First-principles data

[LAK on r2SCAN geometries] amorphous indium-zinc oxide (1:2 In:Zn), O atom (bonded to 4 Zn at 1.88 to 2.12 Å), undefected host, quenched structure no. 3 (remark: such values missed their lab check; a learned potential made the glass): quadrupole coupling C_Q of ¹⁷O = 1.98 MHz
[LAK on r2SCAN geometries] amorphous In-Ga-Zn-O (In:Ga:Zn = 1:4:1), O atom (of a hydroxyl; neighbours Ga at 1.84 Å (which has 5 O), Zn at 1.93 Å (4 O); H at 0.993 Å; 0.99 Å from the defect) at interstitial H (charge +1; as a hydroxyl; nearest metals Zn at 2.5 Å, Ga at 2.5 Å, Ga at 2.6 Å, Zn at 2.6 Å and Ga at 2.7 Å) (remark: such values missed their lab check; a learned potential made the glass): quadrupole coupling C_Q of ¹⁷O = 6.15 MHz, field-gradient asymmetry η = 0.88
[LAK on r2SCAN geometries] amorphous indium-gallium oxide (1:5 In:Ga), O atom (bonded to 1 In and 2 Ga; 3.67 Å from the defect) at interstitial H (charge -1; as a hydroxyl; nearest metals Ga at 2.5 Å, Ga at 2.5 Å, Ga at 2.6 Å, Ga at 2.6 Å and Ga at 3.0 Å) (remark: such values missed their lab check; a learned potential made the glass; metals trap two of the electrons, and in HSE06 such forms are almost never as stable as charge +1): quadrupole coupling C_Q of ¹⁷O = 4.50 MHz
[LAK on r2SCAN geometries] amorphous In-Ga-Zn oxide (In:Ga:Zn = 1:3:6), O atom (bonded to 4 Zn; 2.45 Å from the defect) at interstitial H (charge -1; as a hydroxyl; nearest metals Zn at 2.4 Å, Zn at 2.4 Å, Ga at 2.6 Å, In at 2.7 Å and Ga at 3.0 Å) (remark: such values missed their lab check; a learned potential made the glass; metals trap two of the electrons, and in HSE06 such forms are almost never as stable as charge +1; includes a lasting rearrangement of the glass; the sign means little, as η is near 1): quadrupole coupling C_Q of ¹⁷O = -3.11 MHz
[r2SCAN] amorphous indium-gallium oxide (2:1 In:Ga), O atom (bonded to 3 In and 1 Ga; 3.17 Å from the defect) at interstitial H (charge +1; as a hydroxyl; nearest metals In at 2.6 Å, Ga at 2.6 Å, In at 2.7 Å, In at 2.8 Å and In at 3.5 Å) (remark: such values missed their lab check; a learned potential made the glass; the sign means little, as η is near 1): quadrupole coupling C_Q of ¹⁷O = 2.06 MHz, field-gradient asymmetry η = 0.97
[r2SCAN] amorphous indium-zinc oxide (1:5 In:Zn), O atom (bonded to 4 Zn; 3.86 Å from the defect) at an O vacancy with one H 3.5 Å away (charge -1; as H on metal; the missing O was bonded to 1 In and 3 Zn; the metals nearest to the vacant site are In at 1.6 Å, Zn at 1.9 Å, Zn at 2.6 Å, Zn at 2.6 Å and Zn at 3.0 Å) (remark: such values missed their lab check; a learned potential made the glass; metals trap two of the electrons, and in HSE06 such forms are almost never as stable as charge +1; includes a lasting rearrangement of the glass): quadrupole coupling C_Q of ¹⁷O = 1.39 MHz, field-gradient asymmetry η = 0.58
[LAK on r2SCAN geometries] amorphous In-Ga-Zn oxide (In:Ga:Zn = 2:1:3), O atom (bonded to 2 In, 1 Ga and 1 Zn; 2.78 Å from the defect) at an O vacancy holding two H (charge +2; as one H on metal and a hydroxyl; the missing O was bonded to 2 In and 2 Zn; nearest metals In at 2.1 Å, In at 2.2 Å, Zn at 2.6 Å, Zn at 3.1 Å and Zn at 3.2 Å) (remark: such values missed their lab check; a learned potential made the glass): quadrupole coupling C_Q of ¹⁷O = -2.35 MHz
[r2SCAN] amorphous In-Ga-Zn-O (In:Ga:Zn = 5:1:3), O atom (bonded to 3 In; to 3 In and 1 Zn without the defect; 1.77 Å from the defect) at an O vacancy (charge +2; the missing O was bonded to 3 In and 1 Zn; nearest metals Zn at 2.1 Å, In at 2.5 Å, In at 2.6 Å, In at 2.8 Å and Zn at 3.1 Å) (remark: such values missed their lab check; a learned potential made the glass; includes a lasting rearrangement of the glass): quadrupole coupling C_Q of ¹⁷O = 4.86 MHz, field-gradient asymmetry η = 0.04
[HSE06 on r2SCAN geometries] amorphous In-Zn oxide (In:Zn = 2:1), O atom (bonded to 1 In and 3 Zn; 3.06 Å from the defect) at an O vacancy holding one H (charge +1; as H on metal; the missing O was bonded to 1 In and 2 Zn; nearest metals Zn at 1.9 Å, In at 1.9 Å, Zn at 2.4 Å, In at 3.4 Å and In at 3.5 Å) (remark: such values missed their lab check; a learned potential made the glass): quadrupole coupling C_Q of ¹⁷O = 1.70 MHz
[LAK on r2SCAN geometries] amorphous Ga-Zn oxide (Ga:Zn = 1:5), O atom (bonded to 4 Zn at 1.95 to 2.03 Å) (the lower in coupling of 2 such), defect-free, quenched sample 7 (remark: such values missed their lab check; a learned potential made the glass): quadrupole coupling C_Q of ¹⁷O = -1.56 MHz
[r2SCAN] amorphous gallium-zinc oxide (1:1 Ga:Zn), O atom (bonded to 2 Ga and 1 Zn; 3.29 Å from the defect) at an O vacancy holding one H (charge +1; as H on metal; the missing O was bonded to 2 Ga and 1 Zn; nearest metals Ga at 1.8 Å, Zn at 2.1 Å, Ga at 2.8 Å, Zn at 2.9 Å and Ga at 3.2 Å) (remark: such values missed their lab check; a learned potential made the glass): quadrupole coupling C_Q of ¹⁷O = 4.62 MHz, field-gradient asymmetry η = 0.41
[r2SCAN with semicore states] amorphous indium-gallium oxide (1:1 In:Ga), O atom (bonded to 3 In at 2.05 to 2.22 Å), undefected host, quenched structure no. 6 (remark: such values missed their lab check; a learned potential made the glass): quadrupole coupling C_Q of ¹⁷O = -3.89 MHz
[r2SCAN with semicore states] amorphous In-Ga-Zn-O (In:Ga:Zn = 2:3:1), O atom (bonded to 1 In and 2 Ga at 1.83 to 2.00 Å), undefected host, quenched structure no. 4 (remark: such values missed their lab check; a learned potential made the glass): quadrupole coupling C_Q of ¹⁷O = 6.08 MHz
[LAK on r2SCAN geometries] amorphous gallium-zinc oxide (1:2 Ga:Zn), O atom (bonded to 4 Zn; 2.68 Å from the defect) at interstitial H (charge +1; as a hydroxyl; nearest metals Zn at 2.3 Å, Zn at 2.5 Å, Ga at 2.6 Å, Zn at 2.8 Å and Zn at 2.9 Å) (remark: such values missed their lab check; a learned potential made the glass): quadrupole coupling C_Q of ¹⁷O = -1.86 MHz
[r2SCAN with semicore states] amorphous In-Zn oxide (In:Zn = 1:1), O atom (bonded to 1 In and 3 Zn at 1.99 to 2.18 Å), defect-free, quenched sample 6 (remark: such values missed their lab check; a learned potential made the glass): quadrupole coupling C_Q of ¹⁷O = 3.33 MHz
[LAK on r2SCAN geometries] amorphous gallium-zinc oxide (2:1 Ga:Zn), O atom (bonded to 2 Ga and 1 Zn at 1.81 to 1.98 Å), undefected host, quenched structure no. 4 (remark: such values missed their lab check; a learned potential made the glass): quadrupole coupling C_Q of ¹⁷O = 4.75 MHz
[LAK on r2SCAN geometries] amorphous In-Ga-Zn-O (In:Ga:Zn = 3:2:1), O atom (bonded to 3 In and 1 Zn; 3.23 Å from the defect) at an O vacancy (charge 0; the missing O was bonded to 3 In; nearest metals In at 1.7 Å, In at 2.0 Å, In at 2.3 Å, Ga at 3.0 Å and Ga at 3.5 Å) (remark: such values missed their lab check; a learned potential made the glass): quadrupole coupling C_Q of ¹⁷O = 1.36 MHz
[r2SCAN] amorphous In-Ga-Zn-O (In:Ga:Zn = 5:1:6), O atom (of a hydroxyl; neighbours In at 2.18 Å (which has 5 O), In at 2.22 Å (6 O), In at 2.55 Å (6 O); H at 0.971 Å; 0.97 Å from the defect) at interstitial H (charge +1; as a hydroxyl; nearest metals In at 2.6 Å, In at 2.7 Å, In at 2.7 Å, Zn at 2.9 Å and Ga at 2.9 Å) (remark: such values missed their lab check; a learned potential made the glass; includes a lasting rearrangement of the glass): quadrupole coupling C_Q of ¹⁷O = -5.90 MHz, field-gradient asymmetry η = 0.70
[LAK on r2SCAN geometries] amorphous indium-gallium oxide (1:2 In:Ga), O atom (bonded to 3 Ga; 3.61 Å from the defect) at interstitial H (charge -1; as a hydroxyl; nearest metals Ga at 2.3 Å, Ga at 2.5 Å, Ga at 2.5 Å, Ga at 2.6 Å and In at 3.0 Å) (remark: such values missed their lab check; a learned potential made the glass; metals trap two of the electrons, and in HSE06 such forms are almost never as stable as charge +1; includes a lasting rearrangement of the glass): quadrupole coupling C_Q of ¹⁷O = 4.41 MHz
[r2SCAN] amorphous In-Ga-Zn-O (In:Ga:Zn = 2:1:2), O atom (bonded to 2 In and 2 Ga; 3.25 Å from the defect) at an O vacancy with one H 2.3 Å away (charge -1; as H on metal; the missing O was bonded to 2 In and 1 Zn; the metals nearest to the vacant site are In at 1.6 Å, In at 1.8 Å, Zn at 2.3 Å, Zn at 2.8 Å and Zn at 3.3 Å) (remark: such values missed their lab check; a learned potential made the glass; metals trap two of the electrons, and in HSE06 such forms are almost never as stable as charge +1): quadrupole coupling C_Q of ¹⁷O = 2.07 MHz, field-gradient asymmetry η = 0.27
[HSE06 on r2SCAN geometries] amorphous gallium-zinc oxide (5:1 Ga:Zn), O atom (neighbours Ga at 1.80 Å (which has 4 O), Ga at 1.82 Å (5 O), Zn at 2.09 Å (5 O); 3.04 Å from the defect) at an O vacancy (charge +2; the missing O was bonded to 3 Ga; nearest metals Ga at 2.6 Å, Ga at 2.7 Å, Ga at 2.8 Å, Ga at 3.0 Å and Ga at 3.4 Å) (remark: such values missed their lab check; a learned potential made the glass): quadrupole coupling C_Q of ¹⁷O = 5.06 MHz, field-gradient asymmetry η = 0.89
[r2SCAN] amorphous indium-gallium oxide (3:1 In:Ga), O atom (bonded to 3 In and 1 Ga; to 4 In without the defect; 2.54 Å from the defect) at interstitial H (charge -1; as H on metal; nearest metals In at 1.8 Å, In at 1.9 Å, Ga at 2.8 Å, In at 3.1 Å and In at 3.4 Å) (remark: such values missed their lab check; a learned potential made the glass; usually not the lowest form at this charge): quadrupole coupling C_Q of ¹⁷O = -3.54 MHz, field-gradient asymmetry η = 0.54
[HSE06 on r2SCAN geometries] amorphous In-Ga-Zn-O (In:Ga:Zn = 1:2:1), O atom (of a hydroxyl; neighbours In at 2.17 Å (which has 5 O), In at 2.26 Å (6 O), Zn at 2.26 Å (5 O); H at 0.971 Å; 0.97 Å from the defect) at interstitial H (charge +1; as a hydroxyl; nearest metals In at 2.6 Å, Zn at 2.7 Å, In at 2.8 Å, Zn at 2.9 Å and In at 3.0 Å) (remark: such values missed their lab check; a learned potential made the glass): quadrupole coupling C_Q of ¹⁷O = -6.73 MHz, field-gradient asymmetry η = 0.80
[r2SCAN] amorphous InGaZnO4, O atom (bonded to 1 In, 1 Ga and 1 Zn; 3.44 Å from the defect) at an O vacancy holding one H (charge -1; as H on metal; the missing O was bonded to 3 In; nearest metals In at 1.7 Å, In at 1.8 Å, In at 2.2 Å, Zn at 3.1 Å and In at 3.2 Å) (remark: such values missed their lab check; a learned potential made the glass; it may ionize in a larger cell; metals trap two of the electrons, and in HSE06 such forms are almost never as stable as charge +1): quadrupole coupling C_Q of ¹⁷O = 4.80 MHz, field-gradient asymmetry η = 0.88
[r2SCAN] amorphous In-Ga-Zn-O (In:Ga:Zn = 3:1:1), O atom (bonded to 3 In and 1 Zn; 3.87 Å from the defect) at an O vacancy (charge 0; the missing O was bonded to 4 In; nearest metals In at 1.9 Å, In at 2.3 Å, In at 2.6 Å, In at 2.6 Å and In at 2.8 Å) (remark: such values missed their lab check; a learned potential made the glass; it may ionize in a larger cell): quadrupole coupling C_Q of ¹⁷O = 3.60 MHz, field-gradient asymmetry η = 0.60
[LAK on r2SCAN geometries] In2O3 in the amorphous state, O atom (bonded to 3 In; 3.13 Å from the defect) at interstitial H (charge +1; as a hydroxyl; nearest metals In at 2.6 Å, In at 2.7 Å, In at 3.1 Å, In at 3.3 Å and In at 3.4 Å) (remark: such values missed their lab check; a learned potential made the glass; includes a lasting rearrangement of the glass): quadrupole coupling C_Q of ¹⁷O = 3.31 MHz
[HSE06 on r2SCAN geometries] amorphous indium-zinc oxide (1:3 In:Zn), O atom (bonded to 1 In and 3 Zn; 3.34 Å from the defect) at an O vacancy holding one H (charge +1; as H on metal; the missing O was bonded to 2 In and 2 Zn; nearest metals Zn at 1.9 Å, Zn at 2.2 Å, In at 2.4 Å, In at 2.4 Å and Zn at 3.1 Å) (remark: such values missed their lab check; a learned potential made the glass): quadrupole coupling C_Q of ¹⁷O = -2.78 MHz
[LAK on r2SCAN geometries] amorphous In-Ga-Zn-O (In:Ga:Zn = 1:3:2), O atom (bonded to 1 In and 2 Ga at 1.87 to 2.09 Å), undefected host, quenched structure no. 8 (remark: such values missed their lab check; a learned potential made the glass): quadrupole coupling C_Q of ¹⁷O = 5.51 MHz